1. Sn4Rh3 (10-11) (space group R-3m), 7.0 Å film: r2SCAN meta-GGA work function 4.4 eV
2. CuPt-ordered In2PAs (11-20) (space group R3m), 8.5 Å film: DFT-LDA (remark: doubtful: it includes the strain energy of another functional's geometry) surface energy 0.7 J/m2
3. MnS (space group Cmc21), N at the S position (N_S), 1 in 16: DFT-LDA (remark: doubtful: it includes the strain energy of another functional's geometry) substitution energy 0.4 eV
4. rhombohedral TiBaO3 (space group R3m), Ge at the O position (Ge_O), 1 in 21: HSE06 hybrid DFT substitution energy 9.6 eV
5. Al2CS (110) (space group I-42d), 5.3 Å film: r²SCAN+D3(BJ) (remark: doubtful: it includes the strain energy of another functional's geometry) surface energy 1.8 J/m2
6. CuK5Sb2 (space group R-3m), Ni at the Cu position (Ni_Cu), 1 in 4: r2SCAN meta-GGA net spin moment of the cell 1 μB, largest spin moment on one atom 0.749 μB
7. γ′-Co3Ti, Rh at the Co position (Rh_Co), 1 in 24: DFT (PBEsol) lattice constant a 3.542 Å, mean distance from the doped site to its 12 nearest neighbours 2.545 Å, change in volume per atom 1.176 %
8. Al2Ge2O7 (space group P21/c), (010) surface, 4.8 Å film: rigid-ion Morse (force field) surface energy 1.0 J/m2
9. CrB4 (space group Immm): SOGGA11 density of states within about 0.4 eV of the Fermi level 0.160 states/eV per atom
10. Ag2PdBa (11-20) (space group R-3m), 6.9 Å film: r2SCAN meta-GGA work function 3.4 eV
11. SnS2 (space group R-3m), 2D sheet, 2 layers: PBEsol+D3(BJ) electron affinity 5.2 eV; vs expt.: SnS2 (P-3m1): electron affinity 4.24 eV
12. Mo3Ta5 (space group Pmm2), Nb at the Mo position (Nb_Mo) (next to 2 Mo and 6 Ta), 1 in 12: r2SCAN meta-GGA density of states within about 0.4 eV of the Fermi level 0.913 states/eV per atom
13. BiMgO3 (space group R3), Be at the Mg position (Be_Mg) (site 1 of 2), 1 in 8: DFT (PBEsol) substitution energy 1.9 eV
14. HT-PtTiGe (001) (space group Pnma), 11.2 Å film: HSE06 hybrid DFT density of states within about 0.2 eV of the Fermi level 0.311 states/eV per atom
15. TaLaBa2O6 (space group R-3), Cs at the Ba position (Cs_Ba), 7.14% Cs: HSE06 hybrid DFT (remark: doubtful: the cell isn't fully relaxed) calculated widest gap near the Fermi level 5.045 eV, calculated gap between filled and empty levels 0.000 eV, net spin moment of the cell 1 μB, largest spin moment on one atom 0.070 μB
16. Ca2LaYAg2Te6 (space group C2/m): r²SCANh (remark: doubtful: it includes the strain energy of another functional's geometry) energy of mixing from CaLaAgTe3 and CaYAgTe3 in the Cmcm structure -3.525 meV/atom